Simulation summary

Crystal; Case; Functional; Remark; Result
bare Cu(111); "O atom (in C5O5W; bonded to C; one of 5 alike) of the adsorbed product of the step W(CO)6 → W(CO)5* + CO*, coverage 1.14 per nm²"; RPBE ΔSCF on r2SCAN+rVV10 geometries; "its lab check passed, but had no case like this; the product may have lower forms"; binding energy of the O 1s photoemission line (zero at the Fermi level, calibrated using one measured line) 532.23 eV
pristine MgO(100); "surface O atom (bonded to 5 Mg, and to Si of the adsorbate; 0.2 Å above the adsorbate-free surface's top heavy atom) beside intact adsorbed SiH2(NHtBu)2, coverage = 0.71/nm2"; PBEsol ΔSCF on r2SCAN+rVV10 geometries; its lab check passed, but had no case like this; "O 1s core-level binding energy (CLBE, from the surface's pre-adsorption vacuum level, aligned to one measured peak) 535.32 eV; O 1s binding energy shift relative to the substrate peak 1.28 eV"
Mo(110)/a-SiO2/Mo(110) stack with 1.8 extra O atoms per nm²; "O atom (bonded to 2 Si at 1.62 Å with an angle of 126°; 3.4 Å from the defect's centre; 4.2 Å into the amorphous SiO2 from the electrode's outer plane) at interstitial F (1.7 Å into the amorphous SiO2 from the electrode's outer plane) in a stack"; r2SCAN ΔSCF; "atoms' shifts narrowly missed their lab check; one small model of the interface; the stack has a lower, rebuilt form; the oxide's binding energies are probably too high"; O 1s CEBE (zero at E_F, scale calibrated to one measured line) 532.44 eV
hydroxylated monoclinic HfO2(-111), with 2.3 terminal OH and 2.3 bridging OH per nm²; "surface O atom (bonded to Hf, and to Zr of the adsorbate; accepting an H bond from O; level with the adsorbate-free surface's top heavy atom) beside the adsorbed product of the step O-Zr(NMe2)3* + H2O → O-Zr(NMe2)2(OH)* + HNMe2 (earlier: Zr(NMe2)4 binds at O-H and loses NMe2 as HNMe2), coverage 0.76 per nm²"; r2SCAN ΔSCF on r2SCAN+rVV10 geometries; "its lab check passed, but had no case like this; the product may have lower forms"; "O 1s core-level binding energy (CLBE, from the surface's pre-adsorption vacuum level, aligned to one measured peak) 534.91 eV; O 1s binding energy shift relative to the substrate peak -0.29 eV; initial-state O 1s chemical shift referenced to the substrate signal -0.30 eV; O 1s XPS shift due to final-state effects, measured from the substrate's own peak 0.01 eV"
hydroxylated (111) surface of bixbyite-type Y2O3 with a bridging OH coverage of 3.1 nm⁻²; "O atom (in CHO2; bonded to C, and to 2 Y of the surface) of reacted HCOOH (split into CHO2 (on Y) and H (on O)), coverage = 0.52/nm2"; HSE06 ΔSCF on r2SCAN+rVV10 geometries; "its lab check passed, but had no case like this; other products may be lower"; "O 1s core-level binding energy (CLBE, from the surface's pre-adsorption vacuum level, aligned to one measured peak) 536.05 eV; O 1s binding energy shift relative to the substrate peak 3.24 eV"
amorphous InGaZnO4 with a surface OH density of 6.9 nm⁻²; "surface O atom (bonded to Ga and In, and to Ta of the adsorbate; 0.6 Å below the adsorbate-free surface's top heavy atom) beside the adsorbed product of the step O-H* + O-Ta(NMe2)4* → (O)2Ta(NMe2)3* + HNMe2 (earlier: Ta(NMe2)5 binds at O-H and loses NMe2 as HNMe2), coverage = 0.86/nm2"; r2SCAN ΔSCF on r2SCAN+rVV10 geometries; "its lab check passed, but had no case like this; one small patch, and a learned potential made the glass; the surface is metastable, as it has a lower form; the product may have lower forms"; "O 1s core-level binding energy (CLBE, from the surface's pre-adsorption vacuum level, aligned to one measured peak) 535.51 eV; O 1s binding energy shift relative to the substrate peak 0.96 eV; initial-state O 1s chemical shift referenced to the substrate signal 0.83 eV; O 1s XPS shift due to final-state effects, measured from the substrate's own peak 0.13 eV"
silanol-terminated SiO2 (α-cristobalite, (101) face) with 4.9 single ≡Si–OH sites per nm²; "surface O atom (bonded to Si, and to Sb of the adsorbate; 0.3 Å below the adsorbate-free surface's top heavy atom) beside the adsorbed product of the step O-Sb(OEt)2* + H2S → O-Sb(OEt)(SH)* + EtOH (earlier: Sb(OEt)3 binds at O-H and loses OEt as EtOH), coverage = 0.61/nm2"; PBEsol ΔSCF on r2SCAN+rVV10 geometries; "its lab check passed, but had no case like this; the product may have lower forms; less sure, as electrons probably drifted into a level that the hole pulls down"; "O 1s core-level binding energy (CLBE, from the surface's pre-adsorption vacuum level, aligned to one measured peak) 537.13 eV; O 1s binding energy shift relative to the substrate peak -0.82 eV"
bare CoSi2(111), ending in a Si-Co-Si trilayer; "O atom (in O3Ru; bonded to Ru, and to Si of the surface; O-Ru 2.10 Å, O-surface Si 1.58 Å) of reacted RuO4 (split into O3Ru (on Co and Si) and O (on Co and Si)), coverage 0.91 per nm²"; PBEsol ΔSCF on r2SCAN+rVV10 geometries; "its lab check passed, but had no case like this; other products may be lower"; binding energy of the O 1s photoemission line (zero at the Fermi level, calibrated using one measured line) 529.16 eV